Computed values

With ωB97X-D3(BJ), we obtain for the gas-phase protonolysis TS for Al(CH3)3 + HN(CH3)2 → Al(N(CH3)2)(CH3)2 + CH4 (singlet path) a H-C distance (forming bond) of 1.41 Å and a H-C Mayer bond order (forming bond) of 0.48.

With ωB97M-V//ωB97X-D3(BJ), we obtain for the gas-phase reaction SiBr2I2⁻ → SiBr2I + I⁻ (remark: not checked against measurements) a dissociation energy at 0 K of 1.60 eV.

With r2SCAN with a full core hole, we obtain for an O atom (neighbours Ga at 1.86 Å (which has 4 O), Zn at 1.93 Å (4 O), In at 2.11 Å (5 O)) in amorphous InGaZnO4 (defect-free, quenched sample 8, 1 eV broadening, energy scale calibrated to ZnO's measured peak) (remark: such values missed their lab check; a learned potential made the glass) an onset of the O K-edge absorption (where the cross-section reaches 0.25 Mb) of 531.56 eV, a centroid of the O K-edge absorption (over 528 to 548 eV) of 538.95 eV, a peak energy of the O K-edge absorption (1st of 3 peaks) of 533.0 eV, a peak energy of the O K-edge absorption (2nd of 3 peaks) of 536.2 eV and a peak energy of the O K-edge absorption (3rd of 3 peaks) of 545.7 eV.

With r²SCAN, we obtain for Hf-doped wurtzite AlN with Hf on 6.25% of cation sites and charge-compensating vacancies on 2.08% of cation sites (stress-free, one quasi-random Al44Hf3N48 cell) a static permittivity perpendicular to c (at fixed strain) of 8.27 and a static permittivity along c (at fixed strain) of 10.02.

Calculations on the gas-phase oxidative addition RhH(CO)3 + H2 → RhH3(CO)3 with transition-state theory with Eckart tunneling on PW6B95-D3(BJ)//ωB97X-D3(BJ) (remark: the same calculation in ωB97M-V missed its lab check on rates; a lower saddle may exist; overstated, as the saddle lies below the reactants; may be far slower at low pressure) yield a log10 of the rate constant in cm³ molecule⁻¹ s⁻¹ (100 °C, high-pressure limit) of -15.4, a log10 of the rate constant in cm³ molecule⁻¹ s⁻¹ (200 °C, high-pressure limit) of -14.7, a log10 of the rate constant in cm³ molecule⁻¹ s⁻¹ (300 °C, high-pressure limit) of -14.2 and a log10 of the rate constant in cm³ molecule⁻¹ s⁻¹ (400 °C, high-pressure limit) of -13.9.

With optB88-vdW//r2SCAN+rVV10, we obtain for the reaction [C2H3O2]* + MoCl5 → Cl* + [C2H3O2]MoCl4* at a full inhibitor layer of acetic acid (bound by AcOH + OH* → C2H3O2* + H2O; 4.1 per nm²), less one molecule per cell, on amorphous TiO2 with 4.1 OH per nm² (1.46 nm² cell) (remark: not checked against measurements; one patch of a glass that a learned potential made; other bonds change too) a reaction energy (from the separated reactants to the adsorbed products) of -0.81 eV.

With transition-state theory on optB88-vdW//r2SCAN+rVV10, we obtain for the reaction C5H7O2* + H2 → Hacac + H* at a full inhibitor layer of acetylacetone (enol) (bound by Hacac + OH* → C5H7O2* + H2O; 3.6 per nm²) on amorphous Al2O3 with 7.2 OH per nm² (1.11 nm² cell, gas at 10 Pa) (remark: r2SCAN+rVV10 missed its lab check on layers' densities and losses; one patch of a glass that a learned potential made; the loss may only thin the layer; the slab has a lower form) a log10 of the net rate per site in s⁻¹, ignoring competing reactions (150 °C) of -18.5, a log10 of the net rate per site in s⁻¹, ignoring competing reactions (250 °C) of -14.5, a log10 of the net rate per site in s⁻¹, ignoring competing reactions (350 °C) of -11.7 and a log10 of the net rate per site in s⁻¹, ignoring competing reactions (450 °C) of -9.8.

With harmonic free energies on optB88-vdW//rev-vdW-DF2, we obtain for an adlayer of NO on Si/Ti-terminated C54-TiSi2(131) (axes a < b < c) (1.11 nm² cell) (remark: not checked against measurements; rough, and ignores reactions; a lower bound, as no denser layer was counted) an equilibrium coverage (200 °C, under 10 Pa of NO) of 8.1 per nm², an equilibrium coverage (300 °C, under 10 Pa of NO) of 7.2 per nm² and an equilibrium coverage (400 °C, under 10 Pa of NO) of 7.2 per nm².

Calculations on adsorbed CH3C(CH)CH2 on Mo(110) with optB88-vdW//rev-vdW-DF2 (remark: the same calculation in rev-vdW-DF2 missed its lab check) yield a formation energy (against CH4(g) and H2(g)) of 1.93 eV.

Calculations on cubic Ir (iridium) (space group Fm-3m) (in compression along [110], other stresses relaxed) with RPBE (remark: past the first instability in r2SCAN) yield a true compressive stress (at 12% compressive strain) of 114.5 GPa, a true compressive stress (at 14% compressive strain) of 140.9 GPa, a true compressive stress (at 16% compressive strain) of 166.6 GPa, a true compressive stress (at 17.5% compressive strain) of 176.0 GPa, a true compressive stress (at 18% compressive strain) of 172.9 GPa and a true compressive stress (at 19% compressive strain) of 166.6 GPa.

Calculations on the reaction H* + H* → H2(g) (recombinative desorption) at the two atoms of one dimer (Si-H and Si-H) on clean Si(001)-(2×1) apart from the reaction site (2.36 nm² cell) with r2SCAN+rVV10 yield a zero-point correction to the activation barrier of -0.10 eV and a zero-point correction to the reaction energy (to the separated products) of -0.16 eV.

Calculations on an O atom (bonded to 2 In and 1 Zn at 1.91 to 2.07 Å) in amorphous InGaZnO_x (In/Ga/Zn molar ratio 3/1/2) (defect-free, quenched sample 1) with r²SCAN (remark: such values missed their lab check; a learned potential made the glass) yield a quadrupole coupling C_Q of ¹⁷O of 4.45 MHz and a field-gradient asymmetry η of 0.17.